First-principles data

Within PBEsol (partly with r²SCAN force constants) + T-matrix and Boltzmann transport, the Sc_In defect in zincblende InP (charge state 0, 1×10²⁰ defects per cm³) (remark: the same calculation in r2SCAN missed its lab check) is found to have a lattice thermal conductivity suppression (1 − κL/κL,0) at room temperature of 58 % and a defect contribution to the thermal resistivity at room temperature of 27 m K/kW.
a free-standing (01-12)-cut membrane of corundum-structured Ga2O3 (R-3c) comprising 3 cationic layers (Miller indices referred to a 5.0 × 5.0 × 13.4 Å cell, clean surface) was studied in one-shot HSE06 on r²SCAN+rVV10 orbitals and geometries (remark: this method missed its lab check; the k-mesh can miss a band edge), where its bulk-referenced ionization potential on the side with the higher vacuum level equals 9.34 eV and its ionisation potential from the bulk valence band maximum at the lower-vacuum-level face equals 7.95 eV.